Simulation summary

Task: estimate the HSE result for tetragonal ordered Hf0.5Ti0.5O2 in I41md (remark: doubtful: it includes the strain energy of another functional's geometry).
Answer: E_mix (ref. TiO2 and HfO2, both P42/mnm) 20.97 meV/atom

Q: What does MACE-MPA-0+D3(BJ) (machine-learned potential) give for orthorhombic ordered Hf0.25Ti0.75O2 in Immm (remark: doubtful: the cell and its end members may not have kept one structure)?
A: The E_mix (ref. TiO2 and HfO2, both P42/mnm) is 17.66 meV/atom.

Task: estimate the LAK result for Hf3TiO8 in Immm (remark: doubtful: it includes the strain energy of another functional's geometry).
Answer: E_mix (ref. TiO2 and HfO2, both P42/mnm) 16.97 meV/atom